| formula | symmetry | case | functional | calculated maximum bandgap in the neighbourhood of the Fermi energy [eV] | calculated electronic gap between occupied and empty levels [eV] |
|---|---|---|---|---|---|
| Cu2CdSiS2Se2 | C2 | Hg substituting for Cd, 1 in 4 | evGW0@r2SCAN | 1.081 | 1.081 |